Calculated properties

When dolomite-type MnSn(BO3)2 (calculated at 600 K) is calculated with r2SCAN+U, the frequency below which heat is carried in 100 nm grains (50%) is 101 cm-1 and the frequency below which heat is carried in 100 nm grains (90%) is 257 cm-1.

We ran r2SCAN+U on rhombohedral nickel trifluoride (space group R-3, rhombohedral) (remark: without LO-TO splitting) and found that its highest zone-center phonon frequency is 620 cm⁻¹.

Experimentally, Ca2Al2O5 (phase not stated) has a formation enthalpy of -707 kcal/mol (298 K). When Ca2Al2O5 (space group Fmmm) is calculated with r²SCAN, the formation energy is -3.28 eV per atom.

When monoclinic tellurium trioxide (space group C2/m, monoclinic) is calculated with HSE, the electronic permittivity is 3.33, the refractive index is 1.83, the birefringence is 0.312, the reflectance below the gap is 0.085 and the electronic polarisability is 5.65 Å³ per formula unit.

When CaAl4O7 (space group C2/c) (at 300 K) is calculated with r²SCAN, the median free path (heat carriers) is 39 nm, the median speed (heat carriers) is 3.9 km/s and the median lifetime (heat carriers) is 6.5 ps.

We ran r²SCAN on MgCdO2 (space group R-3m) and found that its rms displacement at 298 K (Mg, c) is 0.071 Å, its rms displacement at 298 K (Mg, perpendicular to c) is 0.073 Å, its rms displacement at 298 K (Cd, c) is 0.069 Å, its rms displacement at 298 K (Cd, perpendicular to c) is 0.071 Å, its rms displacement at 298 K (O, c) is 0.074 Å and its rms displacement at 298 K (O, perpendicular to c) is 0.075 Å.

When monoclinic ZnBe2Te3 (space group Cc, monoclinic) is calculated with r²SCAN, the percent change of axes for 1 percent of volume (a) is 0.33, the percent change of axes for 1 percent of volume (b) is 0.33 and the percent change of axes for 1 percent of volume (c) is 0.34.

We ran r²SCAN on monoclinic K3VO3S (space group P21/m, monoclinic) and found that its static dielectric constant is 6.9.